Relaxed structures from a DFT study of interstitial Zn at the As core of the perfect 60° dislocation in GaAs (F-43m)

They can include metastable forms and reference structures, such as a clean host or a free molecule. Learned potentials proposed many of the starting structures, and made any amorphous part.

The defect in the dipole's cell (As288Ga288Zn, charge -1, net moment 1 μB), relaxed in r2SCAN:
577
Lattice="18.9511 -19.7375 -0.8986 22.6495 19.7375 0.508 0 0 16.0337" pbc="T T T"
As 24.838 -0.436 -0.22
As 23.032 -3.715 0.027
Ga 18.362 -2.885 0.028
Ga 25.336 -2.874 0.021
As 16.125 -3.759 0.125
As 20.637 -16.869 0.204
Ga 23.016 -16.035 0.197
As 23.187 -13.568 0.231
Ga 25.551 -12.774 0.244
As 25.608 -10.284 0.231
Ga 20.933 -9.46 0.226
As 20.884 -7 0.176
As 27.962 -6.928 0.21
Ga 16.283 -6.198 0.242
Ga 23.191 -6.178 0.15
As 30.345 -3.443 0.187
Ga 16.119 -16.036 0.265
As 16.276 -13.581 0.328
Ga 18.581 -12.746 0.265
As 18.628 -10.292 0.274
Ga 27.953 -9.445 0.271
Ga 30.303 -5.996 0.279
Ga 14.07 -9.47 0.394
As 14.019 -7.045 0.409
As 11.787 -10.279 0.517
Ga 32.876 -2.741 0.495
Ga 9.487 -6.286 0.628
Ga 11.685 -2.886 0.551
As 7.177 -7.016 0.722
As 9.49 -3.883 0.73
As 11.416 -0.456 0.716
As 40.411 -0.441 0.658
As 33.509 -0.32 0.729
Ga 35.911 0.442 0.682
As 36.461 2.867 0.836
Ga 5.158 -2.854 0.871
Ga 1.175 0.435 1.042
Ga 32.137 3.97 1.011
Ga 34.443 7.05 0.964
As 5.713 -0.443 1.066
Ga 8.185 0.339 1.083
As 8.833 2.758 1.106
As 32.132 6.362 1.064
As 29.899 3.12 1.16
Ga 11.359 3.532 1.215
As 11.308 6.048 1.224
Ga 29.827 10.308 1.168
Ga 13.66 6.923 1.33
Ga 27.57 7.091 1.25
As 13.661 9.441 1.278
As 27.533 9.513 1.262
Ga 25.324 13.588 1.342
Ga 25.46 3.744 1.415
As 18.42 6.156 1.414
As 25.324 6.191 1.356
Ga 20.723 6.984 1.409
As 20.673 9.443 1.379
Ga 16.005 10.266 1.353
Ga 22.975 10.28 1.354
As 23.022 12.736 1.381
As 16.063 12.753 1.356
Ga 18.42 13.552 1.398
As 25.492 16.039 1.417
As 16.301 2.823 1.473
As 23.226 2.858 1.512
Ga 18.587 3.695 1.503
As 18.615 16.016 1.456
Ga 20.984 16.859 1.465
As 14.715 -0.543 1.671
Ga 23.641 0.417 1.744
As 21.389 -0.444 1.776
As 28.284 -0.361 1.775
Ga 16.881 0.405 1.795
Ga 21.816 -2.886 2.005
Ga 30.278 0.898 2.039
As 19.543 -3.725 2.051
As 26.615 -3.662 2.068
Ga 28.96 -2.772 2.123
Ga 19.53 -16.028 2.215
Ga 22.039 -12.74 2.236
As 22.096 -10.275 2.232
Ga 24.426 -9.461 2.226
As 17.432 -7.02 2.246
As 24.396 -6.985 2.169
Ga 19.711 -6.178 2.173
Ga 26.722 -6.141 2.191
Ga 15.009 -2.947 2.152
As 17.195 -16.886 2.255
As 19.709 -13.57 2.261
Ga 15.179 -12.726 2.345
As 29.119 -10.324 2.294
Ga 17.488 -9.463 2.283
As 31.477 -6.896 2.313
As 15.201 -10.291 2.381
Ga 12.888 -6.261 2.441
Ga 10.64 -9.495 2.539
Ga 33.853 -6.127 2.456
As 12.805 -3.848 2.455
As 34.014 -3.644 2.505
As 10.617 -7.091 2.598
Ga 36.444 -2.867 2.567
As 36.966 -0.435 2.675
Ga 39.34 0.418 2.67
Ga 6.074 -6.202 2.753
Ga 8.457 -3.084 2.802
Ga 12.748 0.278 2.826
Ga 32.567 0.724 2.773
As 6.156 -3.774 2.851
Ga 35.458 3.789 2.859
As 35.538 6.214 2.944
As 2.249 -0.421 3.038
As 33.17 3.082 2.982
As 9.063 -0.731 3.122
Ga 4.628 0.422 3.052
As 5.199 2.851 3.092
Ga 7.648 3.611 3.113
Ga 30.999 7.125 3.092
As 30.97 9.529 3.148
As 12.623 2.738 3.214
Ga 28.769 3.915 3.18
As 7.759 6.104 3.153
As 28.72 6.323 3.237
Ga 10.137 6.887 3.232
As 24.117 9.456 3.349
Ga 12.489 10.313 3.263
Ga 26.397 10.311 3.282
As 26.426 12.745 3.328
As 26.608 2.913 3.425
Ga 14.996 3.587 3.417
As 14.874 6.086 3.356
As 21.893 6.159 3.417
Ga 17.202 6.946 3.403
Ga 24.17 7.008 3.365
As 17.177 9.427 3.365
Ga 19.505 10.253 3.384
As 19.565 12.719 3.399
Ga 21.892 13.558 3.395
Ga 24.418 16.884 3.436
As 19.79 2.85 3.533
Ga 22.058 3.703 3.502
As 22.085 16.016 3.458
Ga 27.06 0.495 3.729
As 18.006 -0.453 3.835
As 24.84 -0.435 3.792
Ga 20.238 0.411 3.772
As 23.033 -3.715 4.037
Ga 18.375 -2.897 4.046
Ga 25.337 -2.874 4.031
As 20.639 -16.865 4.209
Ga 23.02 -16.032 4.198
As 23.187 -13.565 4.238
As 25.608 -10.284 4.239
Ga 20.93 -9.456 4.234
As 20.883 -6.997 4.185
As 27.961 -6.929 4.219
Ga 23.19 -6.178 4.159
As 16.144 -3.775 4.175
As 30.342 -3.444 4.195
Ga 16.116 -16.033 4.27
As 16.274 -13.58 4.334
Ga 25.552 -12.775 4.253
Ga 18.578 -12.742 4.272
As 18.626 -10.288 4.282
Ga 27.954 -9.447 4.28
Ga 16.291 -6.205 4.26
Ga 30.301 -5.997 4.287
Ga 14.074 -9.48 4.405
As 14.028 -7.06 4.423
As 11.204 -0.614 4.416
As 11.785 -10.277 4.519
Ga 11.695 -3.002 4.467
Ga 32.872 -2.743 4.502
Ga 9.485 -6.351 4.64
As 7.171 -7.039 4.733
As 40.412 -0.439 4.665
As 33.501 -0.321 4.735
Ga 35.901 0.443 4.684
As 9.502 -3.967 4.755
As 36.458 2.867 4.842
Ga 5.165 -2.859 4.88
Ga 1.179 0.438 5.043
Ga 32.137 3.969 5.019
Ga 34.443 7.051 4.969
As 5.699 -0.442 5.061
Ga 8.122 0.336 5.082
As 8.808 2.739 5.132
As 32.132 6.361 5.071
As 29.901 3.118 5.168
Ga 11.349 3.408 5.248
As 11.317 5.973 5.246
Ga 29.82 10.29 5.176
Ga 13.651 6.902 5.334
Ga 27.567 7.084 5.258
As 13.657 9.427 5.284
As 27.527 9.504 5.27
Ga 25.328 13.588 5.348
Ga 25.46 3.742 5.424
As 18.404 6.129 5.419
As 25.322 6.189 5.365
Ga 20.709 6.969 5.415
As 20.668 9.432 5.386
Ga 16 10.259 5.359
Ga 22.972 10.275 5.36
As 16.06 12.748 5.364
As 23.024 12.732 5.388
Ga 18.417 13.55 5.405
As 25.496 16.039 5.423
As 14.44 -0.636 5.508
As 16.248 2.786 5.476
As 23.228 2.856 5.521
Ga 18.548 3.658 5.502
As 18.613 16.015 5.463
Ga 20.982 16.861 5.471
Ga 16.637 0.319 5.732
As 21.418 -0.449 5.805
As 28.285 -0.361 5.784
Ga 23.661 0.419 5.767
Ga 21.824 -2.893 6.021
As 19.55 -3.728 6.072
As 26.617 -3.663 6.077
Ga 28.96 -2.772 6.132
Ga 30.28 0.897 6.053
Ga 19.525 -16.022 6.217
Ga 22.035 -12.735 6.24
As 22.093 -10.271 6.239
Ga 24.425 -9.459 6.233
As 24.395 -6.984 6.177
Ga 19.714 -6.18 6.189
Ga 26.722 -6.143 6.2
Ga 14.978 -2.913 6.172
As 17.19 -16.883 6.26
As 19.705 -13.565 6.267
As 29.12 -10.335 6.299
Ga 17.49 -9.468 6.297
As 17.436 -7.026 6.264
As 31.476 -6.901 6.32
Ga 15.181 -12.733 6.356
As 15.203 -10.3 6.392
Ga 12.876 -6.268 6.442
As 12.785 -3.861 6.449
Ga 33.85 -6.13 6.462
As 34.009 -3.646 6.511
Ga 10.64 -9.52 6.552
As 10.617 -7.122 6.615
Ga 36.437 -2.868 6.571
As 36.951 -0.435 6.677
Ga 39.318 0.423 6.664
Ga 6.074 -6.207 6.76
Ga 8.465 -3.095 6.796
Ga 32.57 0.723 6.785
As 6.16 -3.776 6.858
Ga 35.459 3.789 6.867
As 2.252 -0.418 7.039
As 33.171 3.081 6.99
As 35.538 6.213 6.951
As 9.062 -0.731 7.106
Ga 4.634 0.431 7.057
As 5.193 2.858 7.101
Ga 7.641 3.615 7.132
Ga 30.997 7.116 7.1
Ga 28.769 3.91 7.189
As 7.757 6.104 7.163
As 28.718 6.318 7.246
Ga 10.142 6.87 7.23
As 30.967 9.518 7.157
As 12.677 2.656 7.289
Ga 12.488 10.306 7.268
Ga 26.393 10.307 7.289
As 26.425 12.742 7.335
Ga 13.195 0.169 7.404
As 26.609 2.91 7.433
Ga 14.986 3.613 7.425
As 14.879 6.101 7.364
As 21.885 6.151 7.423
Ga 17.206 6.95 7.408
Ga 24.164 7.002 7.371
As 17.179 9.428 7.371
As 24.113 9.452 7.357
Ga 19.506 10.254 7.39
As 19.566 12.72 7.405
Ga 21.894 13.558 7.4
Ga 24.418 16.886 7.439
As 19.773 2.843 7.533
Ga 22.046 3.694 7.505
As 22.086 16.017 7.462
Ga 20.178 0.399 7.748
Ga 27.069 0.493 7.744
As 17.924 -0.464 7.765
As 24.851 -0.438 7.808
Ga 25.341 -2.877 8.042
As 23.038 -3.719 8.051
Ga 18.358 -2.892 8.054
As 20.627 -16.864 8.21
Ga 23.005 -16.019 8.2
As 23.182 -13.557 8.242
As 25.607 -10.281 8.245
Ga 20.931 -9.46 8.246
As 20.885 -7.001 8.198
As 27.963 -6.934 8.226
Ga 23.192 -6.181 8.171
As 16.128 -3.779 8.167
As 30.345 -3.446 8.203
Ga 16.117 -16.035 8.282
As 16.273 -13.58 8.349
Ga 25.548 -12.769 8.259
Ga 18.578 -12.746 8.284
As 18.626 -10.293 8.295
Ga 27.956 -9.453 8.285
Ga 16.282 -6.212 8.272
Ga 30.302 -5.999 8.295
Ga 14.073 -9.489 8.414
As 14.021 -7.07 8.424
As 11.16 -0.642 8.411
As 11.786 -10.29 8.533
Ga 11.651 -3.023 8.451
Ga 32.874 -2.742 8.512
Ga 9.474 -6.372 8.645
As 7.16 -7.051 8.741
As 40.379 -0.44 8.654
As 33.506 -0.321 8.747
Ga 35.908 0.444 8.698
As 9.473 -3.988 8.762
Ga 5.154 -2.861 8.882
As 36.459 2.869 8.852
Ga 1.127 0.445 9.017
Ga 32.138 3.965 9.028
Ga 34.444 7.041 8.98
As 5.683 -0.444 9.066
Ga 8.12 0.331 9.069
As 8.813 2.737 9.14
As 32.132 6.355 9.08
As 29.902 3.113 9.177
Ga 11.358 3.425 9.244
Ga 29.814 10.279 9.182
As 11.318 5.98 9.258
Ga 13.654 6.907 9.342
Ga 27.563 7.078 9.266
As 13.657 9.429 9.293
As 27.521 9.497 9.278
Ga 25.455 3.737 9.43
As 18.408 6.139 9.427
As 25.317 6.183 9.371
Ga 20.714 6.972 9.423
As 20.668 9.434 9.394
Ga 16 10.259 9.366
Ga 22.972 10.275 9.368
As 16.058 12.748 9.37
As 23.021 12.731 9.394
Ga 18.415 13.549 9.41
Ga 25.324 13.584 9.353
As 25.489 16.035 9.427
As 16.261 2.816 9.481
As 23.221 2.853 9.524
Ga 18.563 3.671 9.512
As 18.605 16.013 9.467
Ga 20.971 16.857 9.47
As 14.461 -0.559 9.601
Ga 16.697 0.366 9.713
As 21.386 -0.451 9.788
As 28.291 -0.364 9.796
Ga 23.638 0.414 9.762
Ga 21.815 -2.891 10.025
As 19.54 -3.727 10.074
As 26.62 -3.664 10.086
Ga 14.952 -2.937 10.142
Ga 28.964 -2.775 10.142
Ga 30.284 0.895 10.068
Ga 19.528 -16.031 10.229
Ga 24.426 -9.462 10.243
As 24.398 -6.987 10.187
Ga 19.709 -6.181 10.196
Ga 26.724 -6.143 10.206
As 17.193 -16.887 10.271
As 19.708 -13.573 10.278
Ga 22.037 -12.741 10.254
As 22.096 -10.277 10.25
As 29.12 -10.334 10.308
Ga 17.487 -9.469 10.308
As 17.431 -7.026 10.273
As 31.477 -6.899 10.329
Ga 15.178 -12.726 10.371
As 15.197 -10.289 10.411
Ga 12.877 -6.286 10.444
As 12.764 -3.876 10.43
Ga 33.852 -6.129 10.471
As 34.014 -3.646 10.52
Ga 10.638 -9.524 10.561
As 10.612 -7.126 10.623
Ga 36.443 -2.867 10.582
As 36.965 -0.436 10.691
Ga 39.338 0.417 10.685
Ga 6.066 -6.215 10.767
Ga 8.443 -3.109 10.797
Ga 32.574 0.724 10.797
As 6.139 -3.783 10.864
Ga 35.461 3.788 10.88
As 2.164 -0.419 11.011
Ga 4.495 0.456 10.984
As 33.172 3.083 11.002
As 35.538 6.213 10.965
As 8.94 -0.72 11.141
As 5.175 2.859 11.093
Ga 7.633 3.619 11.133
Ga 30.996 7.112 11.108
Ga 28.767 3.907 11.196
As 7.751 6.107 11.167
Ga 10.136 6.871 11.241
As 30.964 9.514 11.164
As 12.684 2.735 11.324
As 28.717 6.315 11.253
Ga 12.488 10.308 11.277
Ga 26.391 10.304 11.298
As 26.417 12.739 11.343
As 26.606 2.908 11.44
Ga 15.024 3.639 11.449
As 14.886 6.117 11.376
As 21.888 6.153 11.432
Ga 17.215 6.959 11.419
Ga 24.165 7.001 11.38
As 17.18 9.434 11.38
As 24.112 9.451 11.365
Ga 19.507 10.255 11.398
As 19.562 12.72 11.412
Ga 21.886 13.556 11.406
Ga 24.394 16.878 11.435
Ga 13.274 0.331 11.499
As 19.781 2.848 11.543
Ga 22.053 3.696 11.513
As 22.068 16.013 11.464
Ga 20.185 0.403 11.749
Ga 27.06 0.491 11.746
As 17.928 -0.454 11.767
As 24.84 -0.439 11.805
Ga 25.338 -2.877 12.047
As 23.034 -3.718 12.054
Ga 18.356 -2.887 12.055
As 20.635 -16.869 12.225
Ga 23.012 -16.037 12.214
As 20.885 -7.001 12.204
As 27.962 -6.927 12.233
Ga 23.192 -6.181 12.177
As 16.115 -3.76 12.156
As 30.346 -3.445 12.213
As 11.195 -0.728 12.163
Ga 16.119 -16.038 12.291
As 23.186 -13.57 12.254
Ga 25.548 -12.773 12.27
Ga 18.581 -12.749 12.292
As 18.629 -10.295 12.302
As 25.608 -10.283 12.255
Ga 20.933 -9.461 12.254
Ga 27.952 -9.442 12.289
Ga 16.274 -6.201 12.275
Ga 30.304 -5.997 12.304
As 16.275 -13.583 12.355
Ga 14.065 -9.464 12.433
As 11.784 -10.279 12.547
As 14.006 -7.035 12.454
Ga 11.648 -3.115 12.463
Ga 32.878 -2.743 12.52
As 7.152 -7.057 12.749
Ga 9.466 -6.378 12.653
As 40.409 -0.442 12.682
Ga 35.912 0.44 12.708
As 9.442 -3.993 12.771
As 33.51 -0.322 12.757
Ga 5.118 -2.871 12.881
As 36.461 2.866 12.862
As 5.468 -0.425 12.982
Ga 7.796 0.362 13.007
Ga 32.137 3.97 13.038
Ga 34.443 7.049 12.992
Ga 1.173 0.436 13.064
As 8.766 2.704 13.137
As 32.131 6.361 13.091
As 29.9 3.119 13.187
Ga 29.813 10.275 13.19
Ga 11.37 3.435 13.305
As 11.311 5.988 13.274
Ga 27.563 7.077 13.273
As 13.658 9.433 13.302
As 27.519 9.495 13.287
Ga 25.457 3.737 13.438
As 18.415 6.147 13.437
As 25.318 6.183 13.381
Ga 13.655 6.91 13.359
Ga 20.719 6.977 13.432
As 20.669 9.437 13.403
Ga 16.002 10.263 13.376
Ga 22.971 10.274 13.376
As 23.013 12.73 13.401
As 16.061 12.751 13.38
Ga 18.418 13.551 13.421
Ga 25.312 13.581 13.36
As 25.46 16.03 13.428
As 16.281 2.83 13.5
As 23.224 2.854 13.534
Ga 18.581 3.682 13.525
As 18.613 16.015 13.48
Ga 20.982 16.858 13.487
As 14.48 -0.531 13.62
Ga 16.723 0.384 13.727
As 21.393 -0.449 13.789
As 28.285 -0.361 13.801
Ga 23.643 0.415 13.766
Ga 21.815 -2.89 14.028
As 19.539 -3.723 14.076
As 26.617 -3.663 14.093
Ga 14.952 -2.932 14.14
Ga 28.961 -2.771 14.149
Ga 30.281 0.897 14.07
Ga 19.532 -16.031 14.242
As 24.397 -6.986 14.195
Ga 19.71 -6.178 14.2
Ga 26.723 -6.143 14.215
As 17.196 -16.888 14.281
As 19.71 -13.573 14.287
Ga 22.04 -12.744 14.262
As 22.097 -10.278 14.258
As 29.116 -10.313 14.311
Ga 17.489 -9.466 14.311
Ga 24.427 -9.461 14.251
As 17.432 -7.022 14.272
As 31.478 -6.895 14.338
Ga 15.18 -12.729 14.374
As 15.201 -10.293 14.411
Ga 12.86 -6.216 14.48
Ga 33.854 -6.127 14.481
As 12.74 -3.781 14.511
As 34.015 -3.645 14.531
Zn 10.76 -0.321 14.453
Ga 10.641 -9.501 14.575
As 10.611 -7.097 14.639
Ga 36.445 -2.867 14.593
As 36.968 -0.436 14.701
Ga 39.34 0.416 14.696
Ga 6.035 -6.242 14.774
Ga 8.362 -3.125 14.796
Ga 32.571 0.723 14.802
As 6.081 -3.826 14.863
Ga 35.46 3.788 14.887
As 8.503 -0.737 14.978
As 33.17 3.082 15.009
As 35.539 6.213 14.972
As 2.242 -0.421 15.066
Ga 4.62 0.427 15.102
As 5.187 2.853 15.117
Ga 7.631 3.608 15.14
Ga 30.998 7.124 15.119
Ga 28.767 3.915 15.206
As 7.753 6.103 15.177
Ga 10.125 6.906 15.241
As 30.969 9.528 15.175
As 12.718 2.693 15.347
As 28.719 6.324 15.262
Ga 12.49 10.314 15.286
Ga 26.382 10.292 15.307
As 26.607 2.913 15.45
As 14.896 6.126 15.387
As 21.888 6.153 15.442
Ga 17.222 6.969 15.428
Ga 24.164 6.998 15.39
As 17.185 9.443 15.389
As 24.105 9.445 15.375
Ga 19.512 10.262 15.408
As 19.568 12.726 15.423
As 26.394 12.72 15.351
Ga 21.894 13.561 15.419
Ga 15.024 3.646 15.458
Ga 22.057 3.698 15.524
As 22.084 16.018 15.482
Ga 24.415 16.884 15.462
As 19.787 2.851 15.555
Ga 13.445 0.236 15.661
As 17.947 -0.447 15.787
Ga 20.201 0.404 15.753
Ga 27.059 0.494 15.754
